Calculated properties

crystal & space group & case & method & remark & result \\
\hline
cubic ZrC & No. 225 & $\mathrm{Na_{i}}$ defect & r²SCAN & not checked against measurements & E$_{sol}$(Na) vs. bulk Na 7.63 eV \\
wurtzite AlN & P63mc & Zn on Al's site next to interstitial H, charge -1, spin 1/2, about Cs symmetry, nucleus: N with 3 Al at 1.84 to 1.88 Å, 1 Zn at 2.04 Å and 1 H at 2.07 Å, 2.07 Å from the atom with the most spin, mean of 2 alike & DD-PBE0 on HSE06 geometries & this charge is never the stable one & a$_{iso}$(¹⁴N) 17.8 MHz; axial part b of the ¹⁴N hyperfine interaction (A∥ = a$_{iso}$ + 2b) 4.41 MHz; Voronoi spin population of the atom 0.081 electrons \\
hydroxylated α-Al2O3(0001), with 5.1 terminal OH and 5.1 bridging OH per nm² & - & reaction O-H* + InMe3 → O-InMe2* + CH4 (first ligand exchange), 1.37 nm² cell & HSE06-D3(BJ)//r2SCAN+rVV10 & not checked against measurements & reactant adsorption energy (negative if bound) -0.93 eV; energy of the separated products relative to the separated reactants -2.47 eV; energy of the adsorbed products relative to the separated reactants, prior to desorption -2.02 eV \\
reaction Ir(cod)(Cp)* + O* → Ir(cyclo[CCH2CH2CHCHCH2CH2CH])(Cp)* + OH* on Ir(111) precovered with 7.4 O per nm² & - & 1.61 nm² cell, cod: 1,5-cyclooctadiene & harmonic transition-state theory on RPBE//rev-vdW-DF2 & the barrier may be too high, as the path starts above the reactants' lowest state; may be too fast, as any rise to the separated fragments isn't counted & log10 of the forward reaction rate per site in s⁻¹ at unit coverages and 200 °C 3.0; log10 of the forward reaction rate per site in s⁻¹ at unit coverages and 300 °C 4.9; log10 of the forward reaction rate per site in s⁻¹ at unit coverages and 400 °C 6.3 \\
hydroxylated wurtzite ZnO(0001), with 5.6 bridging OH per nm² & - & reaction O-ZnMe* + H2O → O-Zn(OH)* + CH4 (co-reactant's ligand exchange; following O-H* + ZnMe2 → O-ZnMe* + CH4; the grafted Zn is bonded to one O and one OH of the surface), 1.08 nm² cell & transition-state theory on ωB97M-V//r2SCAN+rVV10 & r2SCAN+rVV10 missed its lab check on barriers; a lower path may exist; the barrier may be largely the molecule's release from another site; the polar slab has an unscreened field & log10[k(400 °C)/s⁻¹], starting from the adsorbed state 3.0 \\
gas-phase dissociation BMe3(PMe3)⁺ → BMe2(PMe3) + CH3⁺ & - & - & ωB97M-V//ωB97X-D3(BJ) & not checked against measurements & ΔE$_{diss}$(0 K) 5.29 eV \\
the reaction MoO2Cl2* + SiI3* → MoO2Cl* + SiClI3* on Si-terminated Mo5Si3(110) & - & - & harmonic transition-state theory on optB88-vdW//rev-vdW-DF2 & the same calculation in rev-vdW-DF2 missed its lab check on barriers; close to its periodic image, so may depend on the cell's size; the barrier may be far too high, as the top wasn't joined to the reactant; no saddle, as the path falls straight to the products & log10 of the forward reaction rate per site in s⁻¹ at unit coverages and 200 °C 10.6; log10 of the forward reaction rate per site in s⁻¹ at unit coverages and 300 °C 11.2; log10 of the forward reaction rate per site in s⁻¹ at unit coverages and 400 °C 11.7; log10 k$_{b}$ (s⁻¹ per site, unit coverages) at 300 °C 6.6 \\
dissociation step *Hf(NH$_{2}$)Br$_{2}$ → *HfBr$_{2}$ + *NH$_{2}$ on the (100) facet of HfN terminated by both Hf and N & - & - & r2SCAN+rVV10//rev-vdW-DF2 & this method puts whole depositions too far uphill & reaction energy E$_{rxn}$, non-interacting separate adsorbates 0.55 eV \\
ZnEt2 adsorbed on GaN(10-10), with one NH2 on each top Ga and one H on each top N & - & not dissociated, surface concentration 1.01E14 cm-2 & r2SCAN+rVV10 & not checked against measurements & adsorption energy (negative if bound) -0.88 eV \\
amorphous mixed oxide of indium, gallium and zinc in the atomic proportions 3:1:1 & - & O atom (of a hydroxyl; neighbours Ga at 2.07 Å (which has 5 O), Ga at 2.23 Å (6 O), In at 2.26 Å (6 O); H at 0.984 Å; 0.98 Å from the defect) at interstitial H (charge -1; as a hydroxyl; nearest metals Ga at 2.5 Å, In at 2.7 Å, Ga at 2.7 Å, In at 2.9 Å and Ga at 3.1 Å) & r²SCAN & such values missed their lab check; a learned potential made the glass; it may ionize in a larger cell; metals trap two of the electrons, and in HSE06 such forms are almost never as stable as charge +1; includes a lasting rearrangement of the glass & C_Q(¹⁷O) -6.09 MHz; EFG asymmetry parameter η 0.15 \\
gas-phase EI fragmentation WHCl$_{5}$ + e⁻ → [WCl$_{5}$]⁺ + H + 2e⁻ & - & - & CCSD(T)//ωB97X-D3(BJ) & not checked against measurements & thermochemical reaction threshold ΔE(0 K) 9.97 eV \\
HfZrO4 & P-1 & interstitial Au, an ordered alloy & HSE06 & a lower state may be missing; spin-orbit coupling matters here, and is left out; the carriers may be the host's own; less sure for a partly filled d or f shell; the host's gap may be too narrow; this method missed its lab check & trap level E$_{t}$ − E$_{v}$ (1+/3+) 2.18 eV; trap depth E$_{c}$ − E$_{t}$ (1+/3+) 3.27 eV; trap level E$_{t}$ − E$_{v}$ (1−/1+) 3.82 eV; trap depth E$_{c}$ − E$_{t}$ (1−/1+) 1.63 eV \\
cubic diamond (C) & - & $\mathrm{Mo_{C}}$ defect, charge -1, spin 1/2, about D2d symmetry, nucleus: C with 4 C at 1.50 to 1.56 Å, 2.59 Å from the atom with the most spin, mean of 8 alike & r2SCAN on HSE06 geometries & - & Voronoi spin population of the atom 0.008 electrons \\
SiMe3Cl adsorbed on α-cristobalite SiO2(101) with 4.9 NH2 per nm² & - & not dissociated, surface concentration 0.61E14 cm-2 & r2SCAN+rVV10 & the surface is metastable, as it has a lower form & net atoms-in-molecules (Bader) charge on the adsorbate 0.00 e; adsorbate-induced shift of the vacuum level 0.40 eV \\
monoclinic (P21/c) HfO2 with Y on 12.5% of the cation sites, Ti on 6.25% of the cation sites and compensating vacancies on 3.12% of the O sites & - & stress-free, one quasi-random Hf26Y4Ti2O62 cell & HSE06 on r2SCAN+rVV10 geometries & not checked against measurements; the polar phase is strongly distorted & shift of the highest occupied level from its position in the polar Pca2_1 phase, using anion alignment 0.02 eV; conduction band edge relative to that of the polar Pca21 phase, with levels aligned at the anions -0.03 eV \\
additional H atom in a-TaC & - & single model, transition state limiting the easiest long-range path, neighbours C (1.41 Å), Ta (1.94 Å), Ta (1.95 Å), Ta (2.36 Å), ZPE not included & RPBE on rescaled r2SCAN geometries & not checked against measurements; for H in metallic glasses such barriers are mostly above the measured ones; a learned potential made the glass & energy barrier to permeation per permeating atom measured from gas-phase H$_{2}$ 1.14 eV; activation barrier for diffusion 1.32 eV \\